Computed values

a fit to the RPA's screening (on r²SCAN's bands) gives Ag2CdSiTeS3 in Cm, no. 8 an inverse range of the screening of 1.24 Å⁻¹.
a fit to the RPA's screening (on r²SCAN's bands) gives Pm15SbSe8O48 in P1, no. 1 an inverse range of the screening of 1.38 Å⁻¹.
a fit to the RPA's screening (on r²SCAN's bands) predicts that Er2Hf2O7 pyrochlore has an inverse range of the screening of 1.43 Å⁻¹.
a fit to the RPA's screening (on r²SCAN's bands) gives LiYS2 in R-3m, no. 166 an inverse range of the screening of 1.27 Å⁻¹.